Calculated properties

hexagonal Co in P6_3/mmc, C interstitial (C_i), FM, lowest-energy site, C coordinated by 6 Co; RPBE; shortest carbon-cobalt distance 1.86 Å; distance from C to the nearest ideal Co lattice site 1.77 Å